PET-OMAD-S (machine-learned potential) gives Mg3AsCl3 (No. 6) (remark: without LO-TO splitting) a highest Γ-point phonon frequency of 363 cm-1.
PBEsol+D3(BJ) predicts that MgHg2S3 (No. 164) (remark: doubtful: it includes the strain energy of another functional's geometry) has a heat of formation of -0.63 eV per atom.
r²SCAN gives CdMg4Se3Te2 (Cm) a direction-averaged hole mass mh (harmonic mean) of 0.599 m_e, a Hill-averaged shear modulus GH of 15.73 GPa, a VRH Young's modulus of 42.21 GPa, a ν_VRH of 0.342 and a longitudinal wave speed cL in a polycrystal of 4.063 km s⁻¹.
PET-OMat-S (machine-learned potential) predicts that CaNi4In2Sn (No. 166) (remark: without LO-TO splitting) has a highest Γ-point phonon frequency of 240 cm-1.
r²SCAN+rVV10 gives C9H5N (No. 2) (under biaxial strain of +3% in the (010) plane, other dimensions fixed) a me* of 2.31 m_e.
optB88-vdW gives HfZr2VTe8 (P2/m) a total magnetic moment per atom of 0.12 μ_B/atom.
r²SCAN predicts that BaSrSb2O6 (No. 8) has a median optical transition energy of 6.165 eV.
SevenNet-l3i5 (machine-learned potential) gives Fe2Pd2Ni5 (C2/m) a mean atomic volume of 12.2 Å³ per atom.
HSE06 predicts that LaSi2 (I41/amd) (on the lattice of YSi2) has a density of electronic states g(E) within roughly 0.2 eV on either side of the Fermi level of 0.357 states/eV per atom.
r²SCAN predicts that magnesium tungstate (MgWO4) (No. 88) (remark: without LO-TO splitting) has a highest Γ-point phonon frequency of 901 cm-1. When MgWO4 (wolframite, P2/c) is measured, the highest zone-centre phonon is 916.8 cm⁻¹ (298 K, highest Raman-active mode, Ag; infrared modes not listed, Raman spectroscopy).
vdW-DF-cx predicts that CdZn (Pm-3m) has a density of electronic states g(E) within roughly 0.2 eV on either side of the Fermi level of 0.360 states/eV per atom.
r²SCAN predicts that W3MoMn8 (No. 156) has a density of electronic states g(E) within roughly 0.4 eV on either side of the Fermi level of 1.226 states/eV per atom.
GGA-PBEsol predicts that TiHfCr (No. 74) has a bulk modulus of 146 GPa.
r²SCAN+D3(BJ)-ATM gives Hf4C3O (No. 166) a density of electronic states g(E) within roughly 0.2 eV on either side of the Fermi level of 0.274 states/eV per atom.
HSE06 predicts that Ga6AlPSb6 (Imm2) has a mean atomic volume of 27.6 Å³ per atom.
GGA-PBEsol gives HfTiCoIn (No. 99) (uniaxial strain ε = -2% along [110]) (remark: doubtful) a total magnetic moment per atom of 0.21 μ_B/atom.
HSE06+BSE gives RbAlS2 (No. 84) a 589 nm reflectivity of 9.170 % and a real refractive index (589 nm) of 1.869.
r²SCAN+rVV10 gives RbAgC2 (P42/mmc) (remark: doubtful: it relaxed to a cell whose proportions differ from the given one's by over 8%) a mean atomic volume of 25.7 Å³ per atom.
r²SCAN predicts that NbRu5CuAl5 (No. 119) has a density of electronic states g(E) within roughly 0.4 eV on either side of the Fermi level of 0.356 states/eV per atom, a Hill-averaged shear modulus GH of 112.4 GPa, a VRH Young's modulus of 286.4 GPa, a second-order elastic constant C11 of 371.4 GPa, a second-order elastic constant C12 of 122.3 GPa and a second-order elastic constant C13 of 141.7 GPa.
r²SCANh gives Ba2Bi2O5 (No. 14) a computed Eg^dir of 3.000 eV.
HSE06+BSE predicts that calcium orthostannate (Ca2SnO4) (No. 55) (under biaxial strain of +3% in the (100) plane, other dimensions fixed) has a 589 nm refractive index with excitonic contributions included of 2.047.
HSE06+D3(BJ) predicts that TaPt3Se8 (No. 12) (uniaxial ε_[001] = +1.6%, ε⊥ = 0) has a density of electronic states g(E) within roughly 0.4 eV on either side of the Fermi level of 0.232 states/eV per atom, a strain energy of 2.614 meV/atom and a uniaxial stress (tension positive) of 2.523 GPa.
LDA predicts that HgMg2S2Te (No. 156) (uniaxial strain ε = +0.5% along [0001]) has a mean atomic volume of 26.2 Å³ per atom.
SCAN predicts that Ag8SF6 (No. 148) has a computed Eg^dir of 0.470 eV.